Within r2SCAN+rVV10, the reaction Ge2H5* → GeH2* + GeH3* (decomposition of an adsorbed fragment; the group's GeH3 moves to a surface Ge atom that is three or more bonds from its site, and its Ge atom bonds to a surface Ge atom that is bonded to its site) at the two atoms of one dimer (Ge-Ge2H5 and Ge-H) on otherwise clean Si(001)-2×1, with its top layer of Ge (2.36 nm² cell) (remark: other bonds change too) is found to have a zero-point correction to the activation barrier of -0.09 eV and a zero-point correction to the reaction energy of -0.04 eV.
Within r²SCAN, Si at the Σ5 (001) twist grain boundary in fcc Ir (substituting on the most compressed Ir site, one solute atom per 0.74 nm²) (remark: this method missed its lab check) is found to have a segregation energy from a substitutional site in bulk Ir (negative if bound) of -0.10 eV.
Reacted CoCp(CO)2 (split into C6H5CoO (on W) and CO (on W)) on bare (110)-oriented tungsten surface (adsorbed at an areal density of 0.88/nm²) was studied in r2SCAN on r2SCAN+rVV10 geometries (remark: other products may be lower), where its work function with the adsorbate equals 4.42 eV.
the gas-phase dissociative electron attachment e⁻ + InHMe → InH + CH3⁻ was studied in PBE0-D3(BJ)//ωB97X-D3(BJ) (remark: not checked against measurements), where its thermochemical threshold energy at 0 K equals 1.23 eV.
Within HSE06-D3//r2SCAN+rVV10, atomic O adsorbed on α-quartz SiO2(0001) with 9.7 geminal silanols per nm² (areal density of adsorbates: 0.70 nm⁻²) (remark: the same calculation in r2SCAN+rVV10 missed its lab check; at best metastable, as a reacted form is lower in r2SCAN+rVV10; a bond of the surface opens) is found to have an adsorption energy (negative if bound) of -0.85 eV and an adsorption energy (against half a free O2 molecule) of 1.87 eV.
The reaction WCl4* → WCl3* + Cl* (further dissociation; following WCl5 → WCl4* + Cl*; the grafted W is bonded to four Mo of the surface) on bare Mo(110) facet (A = 1.12 nm² per surface cell) was studied in rev-vdW-DF2//r2SCAN+rVV10 (remark: not checked against measurements; other bonds change too), where its reaction energy equals -0.43 eV.
the InH$_{2}$ + Br channel of gas-phase InH$_{2}$Br dissociation was studied in ωB97M-V//ωB97X-D3(BJ) (remark: not checked against measurements), where its bond dissociation energy at 0 K equals 3.62 eV.
an adsorbed silver cluster of 6 atoms on graphene (most stable structure located, not reacted with the substrate) was studied in r2SCAN+rVV10 (remark: this method missed its lab check; the program warned about an electronic state), where its energy to detach one atom as an isolated adatom equals 2.36 eV.
An O atom (bonded to 3 In and 1 Zn; 3.23 Å from the defect) at an O vacancy (charge 0; the missing O was bonded to 2 In and 1 Zn; nearest metals In at 1.4 Å, In at 2.1 Å, Zn at 2.2 Å, In at 3.2 Å and Zn at 3.3 Å) in amorphous 5:1:3 indium-gallium-zinc oxide was studied in r²SCAN (remark: such values missed their lab check; a learned potential made the glass), where its quadrupole coupling C_Q of ¹⁷O equals -2.19 MHz and its field-gradient asymmetry η equals 0.82.
Within CCSD(T)//ωB97X-D3(BJ), the gas-phase dissociative ionization e⁻ + CFBr3 → CFBr2 + Br⁺ + 2 e⁻ is found to have a thermochemical threshold energy at 0 K of 14.17 eV.
Within PBE0-D3(BJ)//ωB97X-D3(BJ), the gas-phase dissociative ionization e⁻ + SnCl2(thf) → SnCl(thf)⁺ + Cl + 2 e⁻ (thf: tetrahydrofuran) (remark: not checked against measurements) is found to have a thermochemical threshold energy at 0 K of 9.99 eV.
CH$_{2}$C on Si-terminated MnP-type RhSi(011), axes b < a < c was studied in rev-vdW-DF2, where its net Bader charge on the adsorbate equals -1.51 e, its work function change on adsorption (one adsorbate per 1.58 nm²) equals -0.16 eV and its highest harmonic wavenumber of the adsorbate equals 2997 cm-1.
Within PBEsol, wurtzite AlN with Mg on 12.5% of the cation sites and Hf on 12.5% of the cation sites, with the dopants confined to every second basal plane (stress-free, Al36Mg6Hf6N48 cell) (remark: the same calculation in r2SCAN+rVV10 missed its lab check) is found to have an electromechanical coupling kt² of 11.4 %.
Within r²SCAN, Zn-doped Σ7 (321)[-111] symmetric tilt grain boundary in fcc Cu (one solute per 0.96 nm² of boundary area) (remark: only its sign was checked against measurements) is found to have a Rice-Wang change in the work of separation per solute atom (negative if embrittling) (solute left where the cleavage finds it) of -0.10 eV and a change in the work of separation per area (solute left where the cleavage finds it) of -0.02 J/m².
Within rev-vdW-DF2, a single Ta dopant replacing a host atom 4.5 Å under the Ti(0001) surface (remark: this method missed its lab check on pure metals; magnetic, but relaxed without spin) is found to have a substitution energy (Ta taken from solid Ta, Ti returned to solid Ti) of 0.30 eV.
A C atom (bonded to 3 H and Al; one of 2 alike) of intact adsorbed AlMe2Cl on am-Al$_{2}$O$_{3}$ with a surface F concentration of 7.2 at./nm² (adsorbed at an areal density of 0.90/nm²) was studied in r2SCAN ΔSCF on r2SCAN+rVV10 geometries (remark: not checked against measurements; one small patch, and a learned potential made the glass; the surface is metastable, as it has a lower form; a bond of the surface opens), where its core-level C 1s binding-energy shift (relative to C bonded to 3 H and Al in gaseous AlMe2Cl) equals -0.61 eV, its initial-state part of the C 1s shift (relative to C bonded to 3 H and Al in gaseous AlMe2Cl) equals -0.03 eV and its final-state (screening) part of the C 1s shift (relative to C bonded to 3 H and Al in gaseous AlMe2Cl) equals -0.58 eV.
antipolar orthorhombic (Pbca) ZrO2 with uncompensated vacancies on 4.69% of the O sites (stress-free, Zr32O61 cell) was studied in r2SCAN+rVV10 (remark: not checked against measurements), where its energy relative to the polar Pca21 phase equals -17.7 meV per formula unit.
Within r2SCAN+rVV10, one Ti atom adsorbed on 6% biaxially tensile-strained free-standing pristine monolayer 1H-WSe$_{2}$ (remark: not checked against measurements; may not be converged; a trap on the path costs more to leave; the highest hop lies on one face, not in the crossing; assumes that the spin changes freely) is found to have a barrier to pass through the sheet from where it lands of 0.51 eV.
Within binary-encounter-Bethe (BEB) theory on Hartree-Fock orbitals with an ωB97M-V threshold, gaseous MoCl4 (name: molybdenum tetrachloride) (remark: not checked against measurements; Hartree-Fock's electronic state may differ from DFT's) is found to have a peak total electron-impact ionization cross section of 15.7 Å² and an electron energy at the peak of the ionization cross section of 74 eV.
H$_{2}$O* + I* → HI* + OH* on Al-terminated θ-CuAl$_{2}$(001) was studied in rev-vdW-DF2, where its O-H distance in the transition state (breaking bond) equals 1.35 Å, its H-I distance in the transition state (forming bond) equals 1.81 Å, its magnitude of the transition state's imaginary frequency (rigid slab) equals 364 cm-1, its net Bader charge on the adsorbate in the transition state equals -0.96 e and its zero-point correction to the forward barrier equals -0.15 eV.
Within HSE06 on r2SCAN geometries, a Zn atom (bonded to 4 O; 3.52 Å from the defect) at an O vacancy holding one H (charge -1; as H on metal; the missing O was bonded to 3 In and 1 Ga; nearest metals Ga at 2.0 Å, In at 2.3 Å, In at 2.3 Å, In at 2.8 Å and Zn at 3.5 Å) in amorphous 3:2:1 indium-gallium-zinc oxide (remark: such values missed their lab check; a learned potential made the glass; it may ionize in a larger cell; metals trap two of the electrons, and in HSE06 such forms are almost never as stable as charge +1; includes a lasting rearrangement of the glass; the sign means little, as η is near 1) is found to have a quadrupole coupling C_Q of ⁶⁷Zn of 20.4 MHz.
A Ga atom (bonded to 4 O; 3.79 Å from the defect) at interstitial H (charge -1; as H on metal; nearest metals Zn at 1.7 Å, In at 1.9 Å, Ga at 3.1 Å, Ga at 3.4 Å and Zn at 3.4 Å) in amorphous InGaZnO4 of low density (5.53 g/cm³) was studied in r²SCAN (remark: such values missed their lab check; a learned potential made the glass; usually not the lowest form at this charge), where its quadrupole coupling C_Q of ⁷¹Ga equals -23.2 MHz and its field-gradient asymmetry η equals 0.30.
The reaction Si-H* + SiH3Cl → Si-Cl* + SiH4 on Si(100)-(2×1):H with one H per dimer atom (A = 1.18 nm² per cell) was studied in r2SCAN+rVV10, where its Si-Cl distance at the transition state (a bond that the reaction forms) equals 2.66 Å, its Si-H distance at the transition state (a bond that the reaction forms) equals 1.62 Å, its Si-H distance at the transition state (a bond that the reaction breaks) equals 1.66 Å, its Si-Cl distance at the transition state (a bond that the reaction breaks) equals 2.48 Å, its lower bound on the transition state's imaginary frequency equals 253 cm-1 and its zero-point correction to the transition-state energy (relative to the separated reactants) equals -0.01 eV.
Within r²SCAN, hcp Ru(10-10) after random deposition of 7.6 N atoms per nm² and a subsequent anneal (mean of 2 samples, cut with its top layer 0.78 Å above the next, 92 Å² surface cell) is found to have a mean Ru-N bond length between added atoms and the substrate of 1.96 Å.